{"formula": "clean TiN(100) surface", "case": "surface Ti atom (bonded to 5 N, and to Cl of the adsorbate; level with the adsorbate-free surface's top heavy atom; one of 4 alike) beside intact adsorbed TiCl4, adsorbate coverage of 0.86 per nm²", "xc": "RPBE ΔSCF on r2SCAN+rVV10 geometries", "remark": "its lab check passed, but had no case like this", "ΔBE(Ti 2p3/2) vs. the substrate peak [eV]": 0.13}
{"formula": "bare C54-TiSi2(001)", "case": "surface Ti atom (bonded to 8 Si, and to Cl of the adsorbate; level with the adsorbate-free surface's top heavy atom; one of 3 alike) beside reacted SiCl4 (split into Cl3Si (on Si and Ti) and Cl (on Ti)), coverage 0.64 per nm²", "xc": "r2SCAN ΔSCF on r2SCAN+rVV10 geometries", "remark": "its lab check passed, but had no case like this; the thin slab distorts; the surface is metastable, as it has a lower form; other products may be lower", "ΔBE(Ti 2p3/2) vs. the substrate peak [eV]": 0.52, "initial-state term of ΔEB(Ti 2p3/2) relative to the substrate line [eV]": 0.94, "final-state term of ΔEB(Ti 2p3/2) relative to the substrate peak [eV]": -0.42}